Computed values

r2SCAN+SOC gives a molybdenum-for-vanadium substitution (Mo_{V}) (13-fold site) in divanadium phosphide [#62] (on 1 of 16 sublattice sites) (remark: doubtful: it includes the strain energy of another functional's geometry) a substitution energy of 0.71 eV.
DFT-PBEsol gives a Ca3Pd2Au(0 1 0) slab [#65] (d_slab = 22.2 Å) a work function of 2.82 eV.